Computed values

aluminium nitride, germanium-gallium pair ($\mathrm{Ge_{Al}}$–$\mathrm{Ga_{Al}}$), charge 0, spin 1/2, about Cs symmetry, nucleus: Al with 4 N at 1.89 to 1.91 Å, 2.93 Å from the atom with the most spin, mean of 2 alike | r2SCAN on HSE06 geometries (remark: this charge is never the stable one; the isotropic part lacks core polarization) | a$_{iso}$(²⁷Al) -11.5 MHz | ²⁷Al anisotropic hyperfine constant b (A∥ = a + 2b) 1.40 MHz